According to rev-vdW-DF2, atomic B adsorbed on Ru(10-11) (remark: this method missed its lab check) has a formation energy (against BH3(g) and H2(g)) of -2.23 eV.